Simulation summary

Formula, Space group, Case, Method, Remark, Result, expt.
Ti-Ru-Pt compound Ti3Ru2Pt, "P4/mmm, #123", -, DFT-PBEsol, -, D(E) averaged from about 0.2 eV below to about 0.2 eV above EF 0.923 states/eV per atom, -
rhombohedral Bi, R-3m, -, DFT (r2SCAN), "doubtful: the k-mesh, or the interpolation on it, may be too coarse", D(E) averaged from about 0.2 eV below to about 0.2 eV above EF 0.071 states/eV per atom, -
V3Si2C2N3, "R3m, #160", -, N12, -, D(E) averaged from about 0.2 eV below to about 0.2 eV above EF 0.561 states/eV per atom; near-EF spin polarization 7.66 %; highest spin magnetic moment among all atomic sites 0.444 μ_B, -
Co-Pt-Ni compound CoPtNi2, "I-4m2, #119", -, hybrid DFT (HSE06), "doubtful: the run may have ended in a false, metastable or unconverged electronic or spin state", D(E) averaged from about 0.2 eV below to about 0.2 eV above EF 0.477 states/eV per atom; near-EF spin polarization -60.55 %, -
Co-Pd-Ni-Cu compound CoPd4Ni2Cu, "P4mm, #99", "+2% biaxial strain in the (001) plane, other dimensions held", hybrid DFT (HSE06), doubtful: it relaxed to a cell whose proportions differ from the given one's by over 8%, D(E) averaged from about 0.2 eV below to about 0.2 eV above EF 0.442 states/eV per atom; near-EF spin polarization -56.78 %; highest spin magnetic moment among all atomic sites 2.316 μ_B; strain energy per atom 14.21 meV atom⁻¹; average in-plane stress (tensile positive) 6.280 GPa, -
Hf-Cd-Mg compound HfCdMg2, "P4/mmm, #123", -, DFT (LDA), -, D(E) averaged from about 0.2 eV below to about 0.2 eV above EF 0.662 states/eV per atom; Fermi velocity averaged over the Fermi surface 4.458 10⁵ m/s, -
TiSe2 (titanium diselenide), "P63mc, #186", at 1 GPa, r2SCAN+D3(BJ), "doubtful: the average over energy may be far from the value at the Fermi level itself, and can even change the other way", D(E) averaged from about 0.2 eV below to about 0.2 eV above EF 0.267 states/eV per atom, -
Co-Ni compound Co3Ni, "P63/mmc, #194", -2.4% uniaxial strain along [1-100], OFR2, -, D(E) averaged from about 0.2 eV below to about 0.2 eV above EF 0.604 states/eV per atom; near-EF spin polarization -51.68 %; highest spin magnetic moment among all atomic sites 1.686 μ_B, -
Ni (nickel), -, -, DFT-PBEsol, -, D(E) averaged from about 0.2 eV below to about 0.2 eV above EF 1.675 states/eV per atom; Fermi velocity averaged over the Fermi surface 2.802 10⁵ m/s; near-EF spin polarization -80.03 %; Hill-averaged shear modulus GH 107.5 GPa; Hill Young's modulus EH 278.5 GPa; c11 315.3 GPa, "shear modulus 75.8 GPa (polycrystal, 293 K, soft), Young's modulus 205 GPa (fcc, 288 K), C11 247 GPa (fcc)"
scandium sulfide Sc3S2, "R-3m, #166", -1.5% biaxial strain in the (10-10) plane, DFT (r2SCAN), -, D(E) averaged from about 0.2 eV below to about 0.2 eV above EF 0.844 states/eV per atom; strain energy per atom 5.326 meV atom⁻¹; average in-plane stress (tensile positive) -2.802 GPa, -
titanium molybdenum silicide Ti3MoSi4, "Pm, #6", "-4.5% biaxial strain in the (001) plane, other dimensions held", OFR2, -, D(E) averaged from about 0.2 eV below to about 0.2 eV above EF 0.511 states/eV per atom, -
Mn4N, Pm-3m, -0.8% uniaxial strain along [111], hybrid DFT (HSE06), -, D(E) averaged from about 0.2 eV below to about 0.2 eV above EF 0.516 states/eV per atom; near-EF spin polarization -82.15 %; highest spin magnetic moment among all atomic sites 4.181 μ_B, "unstrained Mn4N (Pm-3m): ordered moment 0.9 μB (for Mn, face-centre Mn site, antiparallel to corner Mn)"
Ti-Ni-Al compound TiNi2Al5, "I4/mmm, #139", -, SG4, -, D(E) averaged from about 0.2 eV below to about 0.2 eV above EF 0.307 states/eV per atom; Hill-averaged shear modulus GH 90.62 GPa; Hill Young's modulus EH 221.4 GPa; c11 246.3 GPa; c12 59.62 GPa; c13 89.18 GPa, -
Mg-Mn-Cu-Pt compound MgMnCuPt, "F-43m, #216", -, r2SCAN+rVV10, not the ground state, D(E) averaged from about 0.2 eV below to about 0.2 eV above EF 0.403 states/eV per atom; Fermi velocity averaged over the Fermi surface 8.004 10⁵ m/s; near-EF spin polarization -24.24 %; highest spin magnetic moment among all atomic sites 4.105 μ_B, -
calcium rhodium zinc oxide Ca2RhZnO6, "C2/m, #12", -, PBEsol+SOC, -, D(E) averaged from about 0.2 eV below to about 0.2 eV above EF 0.399 states/eV per atom; highest spin magnetic moment among all atomic sites 1.195 μ_B; maximum on-site orbital magnetic moment (absolute value) 0.008 μ_B, -
V-Ir compound V2Ir, "Fd-3m, #227", on the lattice of Cr2Ir, hybrid DFT (HSE06), -, D(E) averaged from about 0.2 eV below to about 0.2 eV above EF 0.338 states/eV per atom, -